Computed values

B20 RuGe, Cl_Ge center, Cl doping level: 12.5%; DFT (PBEsol); net spin moment of the cell 0.980 μB; largest spin moment on one atom 0.139 μB
RbH2OF (Pnma); DFT (PBEsol); calculated widest gap near the Fermi level 5.379 eV; calculated gap between filled and empty levels 5.379 eV
NiCu8 (001) surface (I4/mmm), slab thickness = 3.6 Å; HSE06 hybrid DFT (remark: doubtful: it includes the strain energy of another functional's geometry); surface energy 1.52 J/m2
IrCo2NiGa4 (11-20) surface (R-3m), slab thickness = 8.2 Å; r2SCAN meta-GGA; net moment 0.32 μB/atom
Fe4Pt2Pd3 (100) surface (C2/m), slab thickness = 8.0 Å; HSE12s; net moment 1.72 μB/atom
Au4Hf2ZrSn4 (I-42m), neutral Au interstitial, 33-atom cell, from the pure elements; HSE06 hybrid DFT (remark: doubtful: it includes the strain energy of another functional's geometry); defect formation energy 0.54 eV
BiAsTe3 (P2_1/m); HISS (remark: doubtful); mean electron mass 0.18 m_e
Pt3Ni7 (Pmm2), Co_Ni center (site 3 of 7), 1/28 substitution; DFT (PBEsol); lattice constant a 2.613 Å; lattice constant b 3.487 Å; lattice constant c 13.12 Å; mean distance from the doped site to its 12 nearest neighbours 2.543 Å; change in volume per atom 0.049 %
CsRhSe2 (R3m), (11-20) surface, 7.8 Å film; DFT (PBEsol); electron affinity 2.79 eV
LaNi2Zn5 (010) surface (Immm), slab thickness = 7.2 Å; HSE06 hybrid DFT (remark: doubtful: it includes the strain energy of another functional's geometry); surface energy 1.17 J/m2
V4Mo3 (R-3m); PET-OMAD-S (machine-learned potential); energy of formation -0.13 eV/atom
Y4Pt6ZnPdCd4 (Cm); HSE06 hybrid DFT (remark: doubtful: it includes the strain energy of another functional's geometry); energy of mixing from Y2Pt3PdCd2 and Y2Pt3ZnCd2 in the P3m1 structure -0.970 meV/atom